Task: estimate the CHGNet 0.3.0 (machine-learned potential) result for ordered Sn₀.₁₂₅Si₀.₃₇₅Ge₀.₅ (Cm, monoclinic) (Cm ordering, 38% unlike pairs).
Answer: configurational energy relative to the ordered Cm structure containing 33% unlike pairs -0.931 meV/atom

Task: estimate the PBE result for ordered Ga₀.₇₅Al₀.₂₅N (Cm, monoclinic) (Cm ordering, 29% unlike pairs).
Answer: configurational energy relative to the ordered Cm structure containing 33% unlike pairs -0.726 meV/atom